{"compound": "tetragonal ordered IrGa0.2Al0.8", "space_group": "P4/mmm, #123", "system": "Ga_Al^{0} defect (site 2 of 2), 40-atom supercell, referenced to the pure elements", "method": "r2SCAN", "formation energy [eV]": 1.26}
{"compound": "hexagonal Mg6CoSn2", "space_group": "P-62m, #189", "system": "Sn_i^{0} defect, 27-atom supercell, referenced to the pure elements", "method": "vdW-DF-cx", "remark": "doubtful: it includes the strain energy of another functional's geometry", "formation energy [eV]": 1.25}
{"compound": "tetragonal TiAl3N4", "space_group": "I4/mmm, #139", "system": "Al_Ti^{0} defect, 40-atom supercell, referenced to the pure elements", "method": "PET-OMat-S (machine-learned potential)", "formation energy [eV]": -0.13}
{"compound": "monoclinic Pd7Cu3", "space_group": "C2/m, #12", "system": "V_Cu^{0} defect (next to 2 Cu and 10 Pd), 30-atom cell, Pd-rich growth conditions", "method": "r2SCAN+SOC", "remark": "doubtful: it includes the strain energy of another functional's geometry", "formation energy [eV]": 1.19}
{"compound": "rhombohedral TiCrC", "space_group": "R3m, #160", "system": "Cr_i^{0} defect, 36-atom supercell, referenced to the pure elements", "method": "r2SCAN+rVV10", "formation energy [eV]": 3.09}
{"compound": "orthorhombic Hf4PtGa3", "space_group": "Pmm2, #25", "system": "V_Ga^{0} defect (site 3 of 3), 32-atom supercell, referenced to the pure elements", "method": "MS-B86bl", "remark": "doubtful: it includes the strain energy of another functional's geometry", "formation energy [eV]": 2.89}
{"compound": "orthorhombic AlNbO4 (aluminum niobate)", "space_group": "P21212, #18", "system": "V_O^{0} defect (next to 1 Al and 2 Nb), 24-atom supercell, referenced to the pure elements", "method": "optB88-vdW", "formation energy [eV]": 6.68}
{"compound": "tetragonal Y2ScZn", "space_group": "P4mm, #99", "system": "Zn_i^{0} defect, 32-atom supercell, referenced to the pure elements", "method": "PBEsol", "formation energy [eV]": 0.73}
{"compound": "orthorhombic Cs2ZrSe3", "space_group": "Cmcm, #63", "system": "V_Zr^{0} defect, 24-atom supercell, referenced to the pure elements", "method": "r2SCAN", "formation energy [eV]": 7.57}
{"compound": "tetragonal V2MoAu", "space_group": "P4/mmm, #123", "system": "Vac_V^{0} defect, 32-atom supercell, referenced to the pure elements", "method": "mBEEF", "remark": "doubtful: it includes the strain energy of another functional's geometry", "formation energy [eV]": 2.15}
{"compound": "tetragonal FeIr4ZnGa2", "space_group": "P4/mmm, #123", "system": "Fe_Ir^{0} defect, 32-atom supercell, referenced to the pure elements", "method": "PBEsol", "formation energy [eV]": 0.39}
{"compound": "monoclinic Pd3NiSn6", "space_group": "P21/c, #14", "system": "Sn_i^{0} defect, 40-atom supercell, referenced to the pure elements", "method": "r2SCAN", "formation energy [eV]": 0.89}
{"compound": "rhombohedral ordered Cd0.625Zn0.375Se0.25Te0.75", "space_group": "R3m, #160", "system": "V_Zn^{0} defect (next to 3 Se and 1 Te), 48-atom supercell, referenced to the pure elements", "method": "LDA", "remark": "doubtful: it includes the strain energy of another functional's geometry", "formation energy [eV]": 2.39}
{"compound": "tetragonal ordered SrCu2Sn0.5Ge1.5", "space_group": "P-4m2, #115", "system": "V_Sr^{0} defect, 30-atom supercell, referenced to the pure elements", "method": "r2SCAN", "formation energy [eV]": 3.80}
{"compound": "La7Ir2Te2", "space_group": "Imm2", "system": "neutral La vacancy (site 1 of 4), 33-atom cell, from the pure elements", "method": "HSE06", "remark": "doubtful: it includes the strain energy of another functional's geometry", "formation energy [eV]": 1.71}
{"compound": "Hf2Nb2C3", "space_group": "P-1", "system": "neutral Hf interstitial, 35-atom cell, from the pure elements", "method": "PET-OMAD-S (machine-learned potential)", "formation energy [eV]": 6.39}